compound	symmetry	method	result
NiPd8Ga2	C2/m, monoclinic	r2SCAN	spontaneous magnetization 0.091 T; degree of spin polarisation at the Fermi energy -29 %
Zr2MnPd9	P4/mmm, tetragonal	r2SCAN	spontaneous magnetization 0.27 T; degree of spin polarisation at the Fermi energy -11 %
NaNpWO4(SO4)	C2, monoclinic	r2SCAN+U	spontaneous magnetization 0.30 T
BiZnF6	P-31c, trigonal	r2SCAN	spontaneous magnetization 0.025 T; degree of spin polarisation at the Fermi energy 2 %
SrVF6	P-1	r2SCAN+U	spontaneous magnetization 0.12 T
Cs3Rb2UO6	C2/m, monoclinic	r2SCAN	spontaneous magnetization 0.043 T; degree of spin polarisation at the Fermi energy -99 %
EuCd(OH)2Cl2	P3m1	r2SCAN	spontaneous magnetization 0.61 T; degree of spin polarisation at the Fermi energy 87 %
MnNiIrAl	F-43m, cubic	r2SCAN	spontaneous magnetization 1.11 T; degree of spin polarisation at the Fermi energy 56 %
Ni2Rh	Immm, orthorhombic	r2SCAN	spontaneous magnetization 0.85 T; degree of spin polarisation at the Fermi energy -55 %
Sr2CoO4	C2/m	r2SCAN+U	spontaneous magnetization 0.38 T; degree of spin polarisation at the Fermi energy 100 %
Cs2NpCl4F2	C2/m, monoclinic	r2SCAN+rVV10	spontaneous magnetization 0.13 T
Rb4Mg3VF12	Im-3m, cubic	r2SCAN+U	spontaneous magnetization 0.13 T
Cs2AgGdCl6	Fm-3m, cubic	r2SCAN+rVV10	spontaneous magnetization 0.27 T
La2YSn2	P4/mbm, tetragonal	r2SCAN	spontaneous magnetization 0.048 T; degree of spin polarisation at the Fermi energy -8 %
BaAg2CrSe4	I222	r2SCAN+rVV10	spontaneous magnetization 0.12 T; degree of spin polarisation at the Fermi energy 81 %
Na3PaV2Te6	C2/m, monoclinic	r2SCAN+rVV10	spontaneous magnetization 0.21 T